DFT results

According to DFT-HSE06, HfVSi2O7 (C2, #5) has a softest optical mode frequency at q = 0 (negative if unstable) of 142.0 cm^-1.

At the DFT-PBEsol level, MgZn2Te3 (P3m1, #156) shows a softest optical mode frequency at q = 0 (negative if unstable) of 33.86 cm^-1, an average lattice thermal conductivity at 300 K of 9.573 W m-1 K-1, a basal-plane (⊥ c) lattice thermal conductivity at T = 300 K of 10.26 W m-1 K-1 and an average κL at 300 K (isotopically pure) of 9.850 W m-1 K-1.

At the DFT-HSE06 level, TaRhNiAu (I-4m2) shows a softest optical mode frequency at q = 0 (negative if unstable) of 91.78 cm^-1.

According to DFT-PBEsol, SrIn2O4 (P21/m, #11) has a softest optical mode frequency at q = 0 (negative if unstable) of 73.69 cm^-1, an average ε∞ of 4.196 and a long-wavelength index of refraction (isotropic average) of 2.049.

At the r2SCAN+D3(BJ) level, RbBa2TaO5 (Immm, #71) ((010) plane strained biaxially by -1.6%) shows a softest optical mode frequency at q = 0 (negative if unstable) of 63.19 cm^-1, an average ε∞ of 3.899 and a long-wavelength index of refraction (isotropic average) of 1.975.

According to PET-OMat-S (machine-learned potential), Na2LiSbSe4 (I-4) has a softest optical mode frequency at q = 0 (negative if unstable) of 40.70 cm^-1.

At the DFT-r2SCAN level, FeCd2 (Cmcm, #63) shows a softest optical mode frequency at q = 0 (negative if unstable) of 33.78 cm^-1.

According to HSE06+D3(BJ), Y4Se3SCl4 (Fmm2, #42) has a softest optical mode frequency at q = 0 (negative if unstable) of 59.77 cm^-1.

According to DFT-PBEsol, Sr2ScBiO6 (R-3) has a softest optical mode frequency at q = 0 (negative if unstable) of -41.32 cm^-1, an average ε∞ of 4.913, a long-wavelength index of refraction (isotropic average) of 2.216 and a refractive index difference ne − no of -0.023.

At the DFT-PBEsol level, Li4CuNBrCl (Imm2, #44) ((010) plane strained biaxially by +1%) shows a softest optical mode frequency at q = 0 (negative if unstable) of 87.91 cm^-1.

At the DFT-r2SCAN level, Fe2Pt (Fd-3m) shows a softest optical mode frequency at q = 0 (negative if unstable) of 110.2 cm^-1.

At the DFT-r2SCAN level, InAl2NAs2 (Cm, #8) (at 8 GPa) shows a softest optical mode frequency at q = 0 (negative if unstable) of 61.68 cm^-1.

According to PET-OMat-S (machine-learned potential), LiAlC (F-43m, #216) has a softest optical mode frequency at q = 0 (negative if unstable) of 511.2 cm^-1, an average lattice thermal conductivity at 300 K of 35.05 W m-1 K-1 and an average κL at 300 K (isotopically pure) of 35.35 W m-1 K-1.

At the DFT-r2SCAN level, SrSnO3 (Pm-3m, #221) (at 10 GPa) shows a softest optical mode frequency at q = 0 (negative if unstable) of 111.8 cm^-1, an average ε∞ of 3.757, a long-wavelength index of refraction (isotropic average) of 1.938 and a refractive index difference ne − no of 0.000.

According to DFT-PBEsol, τ-MnAl (P4/mmm) (-1.6% biaxial strain in the (110) plane) has a softest optical mode frequency at q = 0 (negative if unstable) of 292.3 cm^-1.

According to DFT-PBEsol, Mg2Pb3S3Se2 (R-3m, #166) has a softest optical mode frequency at q = 0 (negative if unstable) of 36.70 cm^-1.